Calculated properties

Compound  Symmetry  System  Method  Result
PbO  P6_3mc  isolated sheet, 1 layer  HSE06+BSE  binding energy of the lowest direct exciton 1.149 eV; energy of the lowest bright exciton 2.675 eV
GeTe  P3m1  isolated sheet, 2 layers  HSE06+BSE  binding energy of the lowest direct exciton 0.370 eV; energy of the lowest bright exciton 1.604 eV
Sc2Se3  R-3m  isolated sheet, 1 layer  HSE06+BSE  binding energy of the lowest direct exciton 0.517 eV; energy of the lowest bright exciton 2.320 eV
HfS2  R-3m  isolated sheet, 1 layer  G0W0+BSE  binding energy of the lowest direct exciton 0.673 eV